With optB88-vdW, we obtain for Bi incorporated on the Te sublattice (site 1 of 2) in Li₂In₂STe₃ (C2, #5) (1 out of 12) (remark: doubtful: it includes the strain energy of another functional's geometry) a ΔE_sub of 1.6 eV.
With PET-OMat-S (machine-learned potential), we obtain for Sn substituting for Ge in Zr4RhGe (I422) (1 in 4) a ΔE_sub of 1.1 eV.
With MACE-MPA-0 (machine-learned potential), we obtain for Hg substituting for Ga (site 1 of 3) in Zr3Ga5 (Cmcm) (1 in 20) a ΔE_sub of 1.1 eV.
With r2SCAN, we obtain for As incorporated on the O sublattice in cubic perovskite BaMoO₃ (Pm3̄m, #221) (1 out of 24) (remark: doubtful: the cell's symmetry or starting geometry may have kept it from a lower structure) a ΔE_sub of 7.1 eV.